Simulation summary

Ni₁₅Ti₄O₂₄ (P3̄m1, #164) was studied in r2SCAN+U, where its ρ_calc equals 5.57 g/cc and its energy relative to competing phases equals -4 meV/atom.
Within r2SCAN, Al₇Ta₁₆SbO₄₈ (Fmmm, #69) (without spin polarization) is found to have a ρ_calc of 8.37 g/cc and a cohesive energy (E_coh) of 7.02 eV atom⁻¹.
HfTa₂ (P6₃/mmc, #194) was studied in r2SCAN, where its ρ_calc equals 15.19 g/cc, its energy relative to competing phases equals 70 meV/atom, its cohesive energy (E_coh) equals 7.36 eV atom⁻¹ and its N(EF) equals 1.66 per eV per atom.
Experiment gives RhI3 (C2/m) a density of 6.4 g/cm³. Within r2SCAN+rVV10, RhI₃ (rhodium triiodide) (C2/m, #12) is found to have a ρ_calc of 6.14 g/cc, an energy relative to competing phases of -236 meV/atom and a cohesive energy (E_coh) of 2.87 eV atom⁻¹.
Within r2SCAN+rVV10, SrInBi₂ (P4/nmm, #129) is found to have a ρ_calc of 8.12 g/cc, an energy relative to competing phases of 86 meV/atom, a cohesive energy (E_coh) of 2.91 eV atom⁻¹ and a N(EF) of 0.39 per eV per atom.
Within PBEsol, NbSi (Cmcm, #63) is found to have a ρ_calc of 6.64 g/cc, an energy relative to competing phases of 59 meV/atom and a N(EF) of 0.56 per eV per atom.
Within r2SCAN, CaFe6Al6 (Immm) is found to have a ρ_calc of 4.83 g/cc, an energy relative to competing phases of 31 meV/atom, a cohesive energy (E_coh) of 4.21 eV atom⁻¹ and a N(EF) of 0.45 per eV per atom.
MnGe₂Te₄ (R3̄m, #166) was studied in r2SCAN+rVV10, where its ρ_calc equals 6.22 g/cc, its energy relative to competing phases equals 5 meV/atom, its cohesive energy (E_coh) equals 3.30 eV atom⁻¹ and its N(EF) equals 0.31 per eV per atom.
Fe₇Ge₃ (R3̄m, #166) was studied in PBEsol, where its ρ_calc equals 9.03 g/cc, its energy relative to competing phases equals 21 meV/atom and its N(EF) equals 0.62 per eV per atom.
Within r2SCAN, TmAcO₃ (Pnma, #62) is found to have a ρ_calc of 9.55 g/cc and an energy relative to competing phases of -33 meV/atom.
Within r2SCAN, TaFe₂ (P6₃/mmc, #194) is found to have a ρ_calc of 12.00 g/cc, an energy relative to competing phases of -9 meV/atom, a cohesive energy (E_coh) of 5.85 eV atom⁻¹ and a N(EF) of 0.84 per eV per atom.
In the lab, FeAl2O4 (hercynite, Fd-3m) shows a density of 4.3 g/cm³. FeAl₂O₄ (ferrous aluminate) (I4₁/amd, #141) was studied in r2SCAN+U, where its ρ_calc equals 4.26 g/cc and its energy relative to competing phases equals -7 meV/atom.